Computed values

crystal	symmetry	case	theory	remark	result
PbSSnTe	Pmmn, no. 59	+2.4% uniaxial strain parallel to [001]	PET-OMat-S (machine-learned potential)	-	strain energy 1.908 meV per atom; σ (uniaxial, tension positive) 0.764 GPa
CoGe2Ni3Si2	Pm, no. 6	biaxially strained by +3% in the (001) plane	PET-MAD-S 1.6 (machine-learned potential)	-	strain energy 15.51 meV per atom; average in-plane normal stress (+ tensile, − compressive) 6.213 GPa
HgS3TeZn3	Cm, no. 8	+0.75% uniaxial strain parallel to [001]	HSE06+D3(BJ)-ATM	doubtful: it includes the strain energy of another functional's geometry	strain energy 0.606 meV per atom
CrTaSe4	-	sheet, +0.8% uniaxial strain along a shortest lattice vector	MACE-MPA-0 (machine-learned potential)	-	strain energy 0.418 meV per atom; uniaxial membrane stress (negative in compression) 0.464 N/m
Al2InN6Sc3	P4mm, no. 99	biaxially strained by +1.6% in the (001) plane	PET-MAD-S 1.6 (machine-learned potential)	-	strain energy 6.301 meV per atom; average in-plane normal stress (+ tensile, − compressive) 5.692 GPa
h-MgO	P63/mmc	-2.4% biaxial strain in the (11-20) plane	PBEsol	-	strain energy 7.407 meV per atom; average in-plane normal stress (+ tensile, − compressive) -4.478 GPa
2H-cuprous aluminate	-	biaxially strained by -1.2% in the (0001) plane	PBE	-	strain energy 3.088 meV per atom; average in-plane normal stress (+ tensile, − compressive) -4.186 GPa
19H-silicon carbide	-	biaxially strained by +1.5% in the (0001) plane	non-SCC DFTB (tight binding)	-	strain energy 7.202 meV per atom; average in-plane normal stress (+ tensile, − compressive) 6.826 GPa
L10 AgAu	P4/mmm, no. 123	biaxially strained by -0.5% in the (100) plane	EAM (force field)	-	strain energy 0.505 meV per atom; average in-plane normal stress (+ tensile, − compressive) -0.969 GPa
ordered Cd0.5Hg0.5Se	P3m1, no. 156	-2.4% uniaxial strain parallel to [1-100]	PET-OMAD-S (machine-learned potential)	-	strain energy 1.830 meV per atom; σ (uniaxial, tension positive) -0.855 GPa
NdOSbZn	P4/nmm, no. 129	biaxially strained by +1.5% in the (001) plane, cell otherwise fixed	MACE-MPA-0 (machine-learned potential)	-	strain energy 5.218 meV per atom; average in-plane normal stress (+ tensile, − compressive) 2.513 GPa
Cd6S3SeTe2	P3m1, no. 156	+0.75% uniaxial strain parallel to [11-20]	PET-OMAD-S (machine-learned potential)	-	strain energy 0.196 meV per atom; σ (uniaxial, tension positive) 0.301 GPa
ordered In0.75Ga0.25Te	I422, no. 97	-0.8% uniaxial strain parallel to [001]	optB88-vdW	-	strain energy 0.327 meV per atom; σ (uniaxial, tension positive) -0.392 GPa
ordered Hf0.5Zr0.5Cl4	P2, no. 3	biaxially strained by +1% in the (100) plane	PBE+D3(BJ)	-	strain energy -0.132 meV per atom; average in-plane normal stress (+ tensile, − compressive) 0.200 GPa
ordered CdS0.5Se0.5	P4/mmm, no. 123	-1.6% uniaxial strain parallel to [001]	MACE-MPA-0 (machine-learned potential)	-	strain energy 1.602 meV per atom; σ (uniaxial, tension positive) -1.455 GPa
Ge2HfO8Zr	I-4, no. 82	biaxially strained by -1.5% in the (001) plane	PBE	-	strain energy 7.186 meV per atom; average in-plane normal stress (+ tensile, − compressive) -7.082 GPa
Al2NiPt	Pmn2_1, no. 31	biaxially strained by +1% in the (100) plane	MACE-MPA-0 (machine-learned potential)	-	strain energy 1.274 meV per atom; average in-plane normal stress (+ tensile, − compressive) 1.403 GPa
spinel MnSc2Se4	-	-3% uniaxial strain parallel to [001]	SevenNet-l3i5 (machine-learned potential)	-	strain energy 2.435 meV per atom; σ (uniaxial, tension positive) -0.984 GPa
CrTaO4 (chromium tantalate)	I4_1md, no. 109	biaxially strained by +3% in the (001) plane, cell otherwise fixed	SevenNet-0 (machine-learned potential)	-	strain energy 25.23 meV per atom; average in-plane normal stress (+ tensile, − compressive) 10.95 GPa
Li4In2GaAs	R-3m	-0.8% uniaxial strain along [11-20]	SevenNet-0 (machine-learned potential)	doubtful: it relaxed to a cell whose proportions differ from the given one's by over 8%	strain energy -4.803 meV per atom; σ (uniaxial, tension positive) 1.457 GPa
NaMnO2	P-1	+1% uniaxial strain along [001], other dimensions held	vdW-DF	doubtful: it includes the strain energy of another functional's geometry	strain energy -1.627 meV per atom
BaCaTi2O6	P4/mmm	+2.25% uniaxial strain along [100], other dimensions held	MACE-MPA-0 (machine-learned potential)	-	strain energy 5.404 meV per atom; σ (uniaxial, tension positive) 5.950 GPa
Ba2O6SnTi	Amm2, no. 38	+2.4% uniaxial deformation along [001], cell otherwise fixed	PBEsol	-	strain energy 4.791 meV per atom; σ (uniaxial, tension positive) 4.899 GPa
AsCs2SeY	P-6m2, no. 187	+1.6% uniaxial strain parallel to [11-20]	PBEsol	-	strain energy 0.125 meV per atom; σ (uniaxial, tension positive) 0.067 GPa
ScAlO3 (scandium aluminate)	R32, no. 155	biaxially strained by +2% in the (0001) plane, cell otherwise fixed	PBE	-	strain energy 12.03 meV per atom; average in-plane normal stress (+ tensile, − compressive) 9.322 GPa
Ag3Cu3Bi2	Pmm2	-3% biaxial strain in the (001) plane	PET-MAD-S 1.6 (machine-learned potential)	-	strain energy 7.059 meV per atom; average in-plane normal stress (+ tensile, − compressive) -1.771 GPa
zinc-blende CdTe	F-43m	-1.5% uniaxial strain along [111]	LDA	-	strain energy 1.247 meV per atom; σ (uniaxial, tension positive) -0.786 GPa
Ag2AuInPd	R3m, no. 160	biaxially strained by -2.4% in the (0001) plane	MACE-MPA-0 (machine-learned potential)	-	strain energy 6.848 meV per atom; average in-plane normal stress (+ tensile, − compressive) -2.625 GPa
ordered Cd0.5Zn0.5O	P-4m2, no. 115	-1.5% uniaxial strain parallel to [100]	CHGNet 0.3.0 (machine-learned potential)	-	strain energy 0.701 meV per atom; σ (uniaxial, tension positive) -1.010 GPa
SnSi4	R3m	-0.75% biaxial strain in the (0001) plane	PBEsol	-	strain energy 1.268 meV per atom; average in-plane normal stress (+ tensile, − compressive) -1.214 GPa
BaHf2O6Sr	Imm2, no. 44	+1.12% shear deformation between [100] and [010]	MACE-MPA-0 (machine-learned potential)	-	strain energy 0.500 meV per atom; shear stress τ 0.989 GPa
Mg2O3Zn	P-3m1, no. 164	-3% uniaxial deformation along [0001], cell otherwise fixed	rigid-ion Morse (force field)	-	strain energy 8.755 meV per atom; σ (uniaxial, tension positive) -10.13 GPa